DFT results

We ran G0W0 from r2SCAN on KMgBi in #129 (start: r²SCAN, carriers: electrons) and found that its electron mass by G0W0, in the lightest direction is 0.08 mₑ, its electron mass by G0W0, in the heaviest direction is 0.10 mₑ, its assured density-of-states mass of the electrons by G0W0 is 0.08 mₑ, its complexity factor of the electrons by G0W0 is 0.9 and its assured complexity factor of the electrons by G0W0 is 0.9.